DFT results

GGA-PBEsol run on Zn4SeTeS2 (space group Cm) (remark: doubtful) finished: static permittivity = 10
HSEsol run on MgScPd6 (space group P4/mmm) finished: computed band gap = 0.0 eV
r2SCAN+D3(BJ) run on YVGe (space group P4/nmm) finished: volume = 19 Å³ per atom
r²SCAN run on GaAl3As4 (space group Cm) finished: lattice constant a = 26.30 Å, lattice constant b = 4.017 Å, lattice constant c = 6.951 Å
r2SCAN+rVV10 run on Mn3Se4Te2 (space group P3m1), P atom occupying a Se lattice site (site 3 of 4), on 1 of 16 sublattice sites finished: density of states within about 0.4 eV of the Fermi level = 0.346 states/eV per atom, spin polarisation near the Fermi level = 62.04 %, net spin moment of the cell = 36.36 μB, largest spin moment on one atom = 3.558 μB
N12 run on LiBaOH (space group P4/nmm), neutral O monovacancy, 32 atoms/cell finished: net spin moment of the cell = 0.000 μB, largest spin moment on one atom = 0.000 μB
HSE run on β-NaFeO2-type MgSiN2, Be atom occupying a Mg lattice site, on 1 of 8 sublattice sites finished: computed widest gap near the Fermi level = 5.632 eV, computed gap between filled and empty levels = 5.632 eV [expt.: undoped MgSiN2 (Pna21): band gap = 5.6 eV (X-ray emission and absorption)]
vdW-DF2 run on Ca2PdCu4Ge3 (space group P-4m2), neutral Ge monovacancy (5-fold site), 30-atom cell, chemical potentials of the pure elements (remark: doubtful: it includes the strain energy of another functional's geometry) finished: defect formation energy = -0.2 eV
HSE run on Ta2GaC MAX phase (space group P63/mmc), Pb atom occupying a Ta lattice site, on 1 of 16 sublattice sites finished: density of states within about 0.4 eV of the Fermi level = 0.304 states/eV per atom
r2SCAN+SOC run on Ti2W2C3 (space group C2/m), (001) face, 5.1 Å thick film (remark: doubtful: it includes the strain energy of another functional's geometry) finished: surface energy = 2.7 J/m²
HSE run on stannite Cu2HgGeS4 (space group I-42m), Se atom occupying a Cu lattice site, on 1 of 8 sublattice sites (remark: doubtful: it includes the strain energy of another functional's geometry) finished: substitution energy = 3.1 eV
r²SCAN run on LiTi3Co8Si4 (space group Pm-3m) finished: net moment = 0.3 μB per atom
r²SCAN run on Hf3ZrO8 (space group Pm), P atom occupying an O lattice site (site 2 of 8), on 1 of 16 sublattice sites finished: net spin moment of the cell = 1 μB, largest spin moment on one atom = 0.425 μB
r2SCAN+SOC run on Ti3Pd4 (space group I4/mmm), (001) face, 10.2 Å thick film finished: density of states within about 0.2 eV of the Fermi level = 1.058 states/eV per atom
GGA-PBEsol run on hexagonal Pu2O3 finished: energy of formation = -3.1 eV per atom [expt.: formation enthalpy = -1715.4 kJ/mol (beta)]
PBEsol+DMFT run on YNiZn3 (space group P21/m), (010) surface, 6.0 Å film finished: largest lasting moment of a d shell in the paramagnet = 0.046 μB, largest instantaneous moment of a d shell = 0.912 μB, mass enhancement of the quasiparticles = 1.072
HSE run on ZrFe4Si2 (space group P42/mnm), (100) face, 3.4 Å thick film finished: computed band gap = 0.0 eV
r²SCAN run on AgZnGa (space group I4mm), In substituting for Zn, 1 in 9 finished: lattice constant a = 3.544 Å, lattice constant c = 8.034 Å, mean distance from the doped site to its 10 nearest neighbours = 2.880 Å, change in volume per atom = 2.820 %
r²SCAN run on Sr2PdAg (space group P21/m), (010) face, 4.6 Å thick film finished: mean distance to the nearest neighbour = 2.843 Å, distance between the film's outermost nuclei = 2.625 Å, shortest distance between two atoms = 2.714 Å
GGA-PBEsol run on Y6ZnTe3S2 (space group C2/m), Cl atom occupying a S lattice site, on 1 of 6 sublattice sites finished: density of states within about 0.4 eV of the Fermi level = 0.456 states/eV per atom
r²SCAN run on ScTaO4 (space group Pmn21), (100) face, 3.9 Å thick film finished: surface energy = 0.5 J/m²
r²SCAN run on ScAg3P2O8 (space group C2/m) finished: energy of formation = -2.1 eV per atom
r2SCAN+SOC run on Sc4TiIr5 (space group P4/mmm), (110) face, 8.7 Å thick film finished: density of states within about 0.2 eV of the Fermi level = 0.682 states/eV per atom
HISS run on Ge2Sn2Se3Te (space group Amm2) finished: computed band gap = 0.6 eV
r²SCAN run on KInGe2O6 (space group C2/c) finished: energy of formation = -1.9 eV per atom
BLYP run on Sr2Au4CuSi3 (space group P-4m2), Ag atom occupying an Au lattice site (site 2 of 3), on 1 of 12 sublattice sites finished: density of states within about 0.4 eV of the Fermi level = 0.350 states/eV per atom
GAM run on Li2Cd2Ti (space group P4/m) finished: net moment = 0.4 μB per atom
GGA-PBEsol run on RuZn3 (space group I4/mmm), (100) surface, 9.3 Å film finished: density of states within about 0.2 eV of the Fermi level = 0.687 states/eV per atom
PET-OMAD-S (machine-learned potential) run on Al5AsSe4 (space group Immm) finished: bulk modulus = 65 GPa
vdW-DF-cx run on Mg2RuH6 (space group Fm-3m), neutral Ru monovacancy, 72 atoms/cell finished: net spin moment of the cell = 2 μB, largest spin moment on one atom = 0.244 μB
GGA-PBEsol run on L10 VIr (space group P4/mmm), Nb atom occupying a vanadium lattice site, on 1 of 16 sublattice sites finished: substitution energy = 0.0 eV
HSE run on BaZnGa (space group P-6m2) finished: density of states within about 0.4 eV of the Fermi level = 0.592 states/eV per atom